Calculated properties

Formula & Space group & System & Theory & Result & expt. \\
\hline
Ga$_{2}$SiTe$_{5}$ & P2$_{1}$, No. 4 & - & r²SCAN+rVV10 & volumetric mass density 5.29 g/cm³; energy relative to competing phases 35 meV atom⁻¹; atomisation energy per atom 3.16 eV per atom & - \\
Pd$_{3}$Si & Cmcm, No. 63 & spin-restricted & r²SCAN & volumetric mass density 9.96 g/cm³; atomisation energy per atom 4.83 eV per atom; density of states at the Fermi energy 0.366 per eV per atom & Pd3Si (Fe3C type, Pnma): density 10.12 g/cm³ \\
Na9Li4Fe3Zr3Ti5O27 & P1 & - & r²SCAN & volumetric mass density 3.93 g/cm³; energy relative to competing phases 69 meV atom⁻¹; atomisation energy per atom 5.52 eV per atom & - \\
Li$_{5}$Mn$_{7}$O$_{16}$ & R3, No. 146 & - & r²SCAN+U & volumetric mass density 4.14 g/cm³; energy relative to competing phases -4 meV atom⁻¹ & - \\
MgPtMoO$_{6}$ & P2/c, No. 13 & - & r²SCAN & volumetric mass density 7.01 g/cm³; energy relative to competing phases 65 meV atom⁻¹; atomisation energy per atom 5.14 eV per atom & - \\
Cu5Si2S & P-1 & - & r²SCAN & volumetric mass density 5.86 g/cm³; energy relative to competing phases 53 meV atom⁻¹; atomisation energy per atom 4.12 eV per atom; density of states at the Fermi energy 0.22 per eV per atom & - \\
LiCuVO4 & Imma & - & r²SCAN+U & volumetric mass density 4.34 g/cm³; energy relative to competing phases 5 meV atom⁻¹ & - \\
Sr$_{3}$YFeN$_{4}$ & P2$_{1}$/m, No. 11 & - & r²SCAN & volumetric mass density 4.73 g/cm³; energy relative to competing phases 49 meV atom⁻¹; atomisation energy per atom 4.72 eV per atom; density of states at the Fermi energy 0.05 per eV per atom & - \\
SrMn$_{2}$P$_{2}$ & P-3m1, No. 164 & - & r²SCAN+rVV10 & volumetric mass density 4.13 g/cm³; atomisation energy per atom 4.17 eV per atom & - \\
CoFe3V2O10 & P21/c & - & r²SCAN+U & volumetric mass density 4.14 g/cm³; energy relative to competing phases 35 meV atom⁻¹ & - \\
NaInSb & P-3m1, No. 164 & - & r²SCAN+rVV10 & volumetric mass density 4.64 g/cm³; energy relative to competing phases 42 meV atom⁻¹; atomisation energy per atom 2.53 eV per atom; density of states at the Fermi energy 0.01 per eV per atom & - \\
Y$_{2}$SbTe$_{2}$ & Ibam, No. 72 & - & r²SCAN & volumetric mass density 5.86 g/cm³; energy relative to competing phases 81 meV atom⁻¹; atomisation energy per atom 4.50 eV per atom; density of states at the Fermi energy 0.08 per eV per atom & - \\
Bi$_{2}$O$_{3}$ & Pnma, No. 62 & - & r²SCAN & volumetric mass density 9.33 g/cm³; energy relative to competing phases 49 meV atom⁻¹; atomisation energy per atom 3.85 eV per atom & Bi2O3 (monoclinic, P21/c): cohesive energy 3.573 eV per atom (0 K); Bi2O3 (α (bismite), P21/c): density 9.371 g/cm³ (298 K, X-ray density) \\
Ge$_{2}$Sb$_{4}$Se$_{3}$ & R-3m, No. 166 & - & r²SCAN+rVV10 & volumetric mass density 5.80 g/cm³; energy relative to competing phases 52 meV atom⁻¹; atomisation energy per atom 3.16 eV per atom; density of states at the Fermi energy 0.02 per eV per atom & - \\
FeNi$_{2}$Zn & Fm-3m, No. 225 & - & r²SCAN & volumetric mass density 8.60 g/cm³; energy relative to competing phases 47 meV atom⁻¹; atomisation energy per atom 3.99 eV per atom; density of states at the Fermi energy 0.97 per eV per atom & - \\
Cr2Se2S & Pbcn & - & r²SCAN+rVV10 & volumetric mass density 5.34 g/cm³; energy relative to competing phases 32 meV atom⁻¹; atomisation energy per atom 4.07 eV per atom & - \\
ScMo$_{2}$N$_{3}$ & Cm, No. 8 & - & r²SCAN & volumetric mass density 7.40 g/cm³; energy relative to competing phases 11 meV atom⁻¹; atomisation energy per atom 6.02 eV per atom & - \\
IrTa$_{2}$O$_{7}$ & Pnna, No. 52 & - & r²SCAN+rVV10 & volumetric mass density 9.62 g/cm³; energy relative to competing phases 92 meV atom⁻¹; atomisation energy per atom 6.82 eV per atom & - \\
CaIrO$_{4}$ & C2/c, No. 15 & - & r²SCAN & volumetric mass density 6.95 g/cm³; energy relative to competing phases 88 meV atom⁻¹; atomisation energy per atom 4.99 eV per atom & - \\
GeSbAsSe$_{5}$ & Pna2$_{1}$, No. 33 & - & r²SCAN+rVV10 & volumetric mass density 5.19 g/cm³; energy relative to competing phases 8 meV atom⁻¹; atomisation energy per atom 3.17 eV per atom & - \\
Mg$_{3}$O$_{2}$(TeO$_{3}$) & P-1, No. 2 & - & r²SCAN+rVV10 & volumetric mass density 4.09 g/cm³; energy relative to competing phases 149 meV atom⁻¹; atomisation energy per atom 4.76 eV per atom & - \\
PtIn$_{2}$Te$_{5}$ & R3m, No. 160 & - & r²SCAN+rVV10 & volumetric mass density 7.32 g/cm³; energy relative to competing phases 62 meV atom⁻¹; atomisation energy per atom 3.35 eV per atom; density of states at the Fermi energy 0.15 per eV per atom & - \\
Bi$_{4}$PoTe$_{4}$Se & R3m, No. 160 & - & rev-vdW-DF2 & volumetric mass density 7.94 g/cm³; energy relative to competing phases -1 meV atom⁻¹ & - \\
RuInAs$_{2}$ & Pmn2$_{1}$, No. 31 & - & r²SCAN+rVV10 & volumetric mass density 8.00 g/cm³; energy relative to competing phases 71 meV atom⁻¹; atomisation energy per atom 4.19 eV per atom; density of states at the Fermi energy 0.15 per eV per atom & - \\
MnNb4Te4 & P4/m & - & r²SCAN & volumetric mass density 5.49 g/cm³; energy relative to competing phases -15 meV atom⁻¹; atomisation energy per atom 4.72 eV per atom; density of states at the Fermi energy 0.24 per eV per atom & - \\
Y$_{3}$MgSn$_{2}$ & P-3m1, No. 164 & - & r²SCAN & volumetric mass density 5.51 g/cm³; energy relative to competing phases 166 meV atom⁻¹; atomisation energy per atom 4.01 eV per atom; density of states at the Fermi energy 0.51 per eV per atom & - \\
Mn$_{2}$Pd & I4/mmm, No. 139 & - & r²SCAN+rVV10 & volumetric mass density 8.18 g/cm³; atomisation energy per atom 4.13 eV per atom; density of states at the Fermi energy 0.676 per eV per atom & - \\
FeAlO$_{3}$ & C2/m, No. 12 & - & r²SCAN+U & volumetric mass density 4.30 g/cm³ & - \\
CoGaB & C2/c, No. 15 & - & r²SCAN & volumetric mass density 7.27 g/cm³; energy relative to competing phases 175 meV atom⁻¹; atomisation energy per atom 4.62 eV per atom; density of states at the Fermi energy 0.42 per eV per atom & - \\
Ti$_{2}$RhCu$_{2}$Ge$_{2}$Si$_{2}$ & Cmce, No. 64 & - & r²SCAN & volumetric mass density 6.84 g/cm³; energy relative to competing phases 155 meV atom⁻¹; atomisation energy per atom 4.79 eV per atom; density of states at the Fermi energy 0.50 per eV per atom & - \\
chalcopyrite ZnGeSb$_{2}$ & - & - & r²SCAN+D4 & volumetric mass density 5.63 g/cm³; energy relative to competing phases 16 meV atom⁻¹ & - \\
TeO & P2$_{1}$, No. 4 & - & r²SCAN+rVV10 & volumetric mass density 5.67 g/cm³; energy relative to competing phases 28 meV atom⁻¹; atomisation energy per atom 3.49 eV per atom & TeO (amorphous): density 5.68 g/cm³ \\